Calculated properties

[SevenNet-0 (machine-learned potential)] Mn4CoNi7Al4 (space group P-43m, No. 215): softest optical mode frequency at q = 0 (negative if unstable) = 59.09 cm-1
[GAM] ordered In0.5Al0.5Ag3 (space group P4/mmm, No. 123): softest optical mode frequency at q = 0 (negative if unstable) = 79.04 cm-1
[SevenNet-0 (machine-learned potential)] TiHf5NiPt (space group Pmm2, No. 25): softest optical mode frequency at q = 0 (negative if unstable) = -49.36 cm-1
[PBEsol] Li3AcBi2 (space group P-3m1): softest optical mode frequency at q = 0 (negative if unstable) = 61.63 cm-1
[SevenNet-l3i5 (machine-learned potential)] CsRb3Cd4O2S4 (space group P1, No. 1): softest optical mode frequency at q = 0 (negative if unstable) = 46.73 cm-1
[PET-OMat-S (machine-learned potential)] Mg4Be3S6Se (space group R3m, No. 160): softest optical mode frequency at q = 0 (negative if unstable) = 36.72 cm-1
[r2SCAN] NbAu (space group Pnma): softest optical mode frequency at q = 0 (negative if unstable) = 28.80 cm-1
[PET-MAD-S 1.6+D3(BJ) (machine-learned potential)] C2Cl4N3P (space group Cmcm), at 2 GPa: softest optical mode frequency at q = 0 (negative if unstable) = 39.73 cm-1